At the r2SCAN+D4 level, S substituting for N (site 2 of 5) in CsSrN9 (space group C2/c) (1 in 36) (remark: doubtful: it includes the strain energy of another functional's geometry) shows a substitution energy E_sub of 0.82 eV.
According to DFT-HSE06, Sc substituting for Sr (site 3 of 4) in Sr7Ca3 (space group C2/m) (7.14% Sc) has a DOS near EF (about ±0.4 eV) of 1.020 states/eV per atom.
At the PBEsol+DMFT level, the (110) surface of Zr2MnRh (space group P4/mmm) (6.8 Å film) shows a largest lasting magnetic moment of any d shell in the paramagnetic regime of 2.163 μ_B and a largest instantaneous d-shell moment m_inst of 2.740 μ_B.
According to HSEsol, a NiCu2Sn4(010) slab (space group C2/m, No. 12) (10.3 Å film) has a DOS near EF (about ±0.2 eV) of 0.306 states/eV per atom.
At the r2SCAN+SOC level, Au2Zn2Al (space group P2/c) shows a DOS near EF (about ±0.4 eV) of 0.279 states/eV per atom.
At the PET-OMat-S (machine-learned potential) level, a D023 zirconium trialuminide(100) slab (6.0 Å film) shows a surface formation energy of 1.60 J/m^2.
According to DFT-PBEsol, a MgBe2P2(11-20) slab (space group P-3m1, No. 164) (7.3 Å film) has a calculated band gap of 1.27 eV.
At the DFT-PBEsol level, a HfPdCuIn(110) slab (space group F-43m, No. 216) (11.3 Å film) shows a surface formation energy of 1.69 J/m^2.
At the DFT-PBEsol level, a B-for-C substitution (B_C) (site 2 of 4) in Ta5Nb2C7 (space group R-3m, No. 166) (14.3% B) shows a DOS near EF (about ±0.4 eV) of 0.324 states/eV per atom.
At the vdW-DF2 level, a neutral Ta-on-vanadium antisite (Ta_V) (site 2 of 2) in TaWV2S8 (space group Pmm2, No. 25) (24-atom cell) shows a DOS near EF (about ±0.4 eV) of 0.448 states/eV per atom, a spin polarisation of the electronic states near the Fermi level of -7.58 %, a net spin magnetisation per cell of 3.322 μ_B and a largest atomic spin magnetic moment of 1.140 μ_B.
According to vdW-DF3-opt1, a Te-for-Sn substitution (Te_Sn) in Sn2TiO4 (space group P42/mbc, No. 135) (1 in 8) has a calculated energy gap between occupied and unoccupied states of 0.000 eV.
According to DFT-r2SCAN, Sc8Cu8PO15 (space group P3m1, No. 156) has a largest atomic spin magnetic moment of 0.216 μ_B.
At the HSEsol level, a sheet of TiP2S6 (space group R3) (2 layers) shows a calculated band gap of 2.26 eV.
According to PET-OMAD-S+D3(BJ) (machine-learned potential), BaGaAlSeS3 (space group Aem2, No. 39) has a ΔEf of -1.37 eV per atom.
At the BEEF-vdW level, Pd6Cu5Ge (space group Cmmm, No. 65) shows a calculated band gap of 0.00 eV.
At the DFT-r2SCAN level, a BaRhPd2Ga4(11-20) slab (space group R-3m, No. 166) (10.6 Å film) shows a mean nearest-neighbour distance of 2.642 Å, an extent of the slab's atomic coordinates along the surface normal of 9.162 Å and a min. internuclear distance of 2.473 Å.
According to DFT-r2SCAN, the (111) surface of VCr (space group Fd-3m) (16.6 Å film) has a mean nearest-neighbour distance of 2.414 Å, an extent of the slab's atomic coordinates along the surface normal of 15.26 Å and a min. internuclear distance of 2.181 Å.
According to DFT (LDA), PtCu2Ni4 (space group P-1) has a DOS near EF (about ±0.4 eV) of 1.424 states/eV per atom, a spin polarisation of the electronic states near the Fermi level of -37.75 % and a largest atomic spin magnetic moment of 0.462 μ_B.
At the MS1 level, a Ge2SnTe4(110) slab (space group C2/m, No. 12) (15.5 Å film) shows a DOS near EF (about ±0.2 eV) of 0.316 states/eV per atom.
According to DFT-r2SCAN, Pt9In2Bi (space group P4/mmm) has a lattice constant a of 4.048 Å and a unit-cell parameter c of 12.17 Å.
At the DFT-r2SCAN level, Mg substituting for Zn (site 2 of 2) in Hf2Zn3Ga (space group Fmmm) (1 in 18) shows a lattice constant a of 6.315 Å, a unit-cell edge length b of 8.560 Å, a unit-cell parameter c of 14.82 Å, a mean distance between the dopant and its 3 nearest neighbours of 2.502 Å and a volume change per atom of 0.978 %.
At the DFT (LDA) level, a Fe-for-Ir substitution (Fe_Ir) in Ba2IrO4 (space group I4/mmm, No. 139) (1 in 5) shows a DOS near EF (about ±0.4 eV) of 0.479 states/eV per atom, a spin polarisation of the electronic states near the Fermi level of -3.37 % and a largest atomic spin magnetic moment of 3.607 μ_B.
According to DFT-r2SCAN, Mg4IrRhGe2 (space group P-6m2) has a mean atomic volume of 17.3 Å3/atom.
At the MACE-MPA-0 (machine-learned potential) level, the (001) face of potassium tetrachloroferrate(III) (space group P21/c, No. 14) (14.6 Å film) shows a surface formation energy of 0.04 J/m^2.